scandium- and hydrogen-doped tetragonal Hf0.5Zr0.5O2 (space group P42/nmc) with Sc on 3.12% of the cation sites and H on 1.56% of the anion sites, stress-free, one quasi-random Zr16Hf15ScO63H cell / r2SCAN+rVV10 / average Born effective charge of Sc: 3.94 e / average Born effective charge of Hf: 5.31 e / average Born effective charge of Zr: 5.40 e / average Born effective charge of O: -2.68 e / average Born effective charge of H: -0.98 e